DFT results

tungsten diarsenide (space group I4/mmm) | LDA+SOC | density of states within about 0.2 eV of the Fermi level: 0.589 states/eV per atom | mean Fermi velocity: 5.208 10⁵ m/s
Ga3AlAs4 (space group Pmm2), on the lattice of Ga3AlP4 | PBEsol | hole mass (harmonic mean over directions): 0.177 m_e